Simulation summary

(310)-oriented Pt8Te surface in I4/mmm
functional: r2SCAN+rVV10
vacuum work function: 5.0 eV

(12-32)-oriented Ca2MgPd3 surface in R-3m
functional: DFT-r2SCAN
vacuum work function: 3.1 eV

RuB in P63/mmc, (10-11) surface
functional: DFT-r2SCAN
vacuum work function: 5.0 eV

Mg5Tl2Ga in I4/mcm, (321) surface
functional: DFT-r2SCAN
vacuum work function: 3.8 eV

Sr9HO8 in I4/mmm, (001) surface
functional: r2SCAN+rVV10
vacuum work function: 2.9 eV

(110)-oriented CoAl2 surface in Fm-3m, spin-restricted
functional: DFT-PBEsol
vacuum work function: 4.5 eV

(01-12)-oriented Y2NbC2 surface in P-3m1
functional: r2SCAN+rVV10
vacuum work function: 2.9 eV

Sc3MgC in Pm-3m, (111) surface
functional: DFT (LDA)
vacuum work function: 4.0 eV

(211)-oriented Co8Sn surface in I4/mmm
functional: DFT-r2SCAN
vacuum work function: 4.4 eV

Hf2CI2 in P-3m1, (0001) surface
functional: r2SCAN+D4
vacuum work function: 3.5 eV

TlBaAg2Cu2Se4 in Cmm2, (110) surface
functional: DFT-r2SCAN
vacuum work function: 4.9 eV

(110)-oriented Dy3PbC surface in Pm-3m
functional: DFT-r2SCAN
vacuum work function: 2.7 eV

(110)-oriented Ta2SiO6 surface in P42/mnm
functional: DFT-r2SCAN
vacuum work function: 3.5 eV

LiCo2Si in Fm-3m, (110) surface, no spin
functional: DFT-r2SCAN
vacuum work function: 3.9 eV

Ca3BeO in Pm-3m, (211) surface
functional: DFT-r2SCAN
vacuum work function: 2.8 eV

(10-10)-oriented Ag3Au2Sb surface in P-62m
functional: r2SCAN+rVV10
vacuum work function: 4.5 eV

(100)-oriented ZrTa3S8 surface in Pmma
functional: r2SCAN+rVV10
vacuum work function: 6.2 eV

(010)-oriented Ag2Hg surface in Immm
functional: r2SCAN+rVV10
vacuum work function: 4.4 eV

(101)-oriented LiSrB2 surface in I4/mmm
functional: r2SCAN+rVV10
vacuum work function: 2.6 eV

(105)-oriented CaRh2Si2 surface in I4/mmm
functional: DFT-PBEsol
vacuum work function: 3.5 eV

(10-11)-oriented AcIn3 surface in P63/mmc
functional: r2SCAN+rVV10
vacuum work function: 3.9 eV

(110)-oriented ScTe4 surface in P4/mcc
functional: r2SCAN+rVV10
vacuum work function: 4.9 eV

GaNb3S6 in P6322, (0001) surface
functional: DFT-r2SCAN
vacuum work function: 5.1 eV

(100)-oriented Ba3Sb surface in C2/m
functional: r2SCAN+rVV10
vacuum work function: 2.7 eV